Computed values

According to DFT-r2SCAN, Ni2Si in P63/mmc, hexagonal (fixed Ni2Ge cell) has a net magnetic moment of 0.00 μB/atom.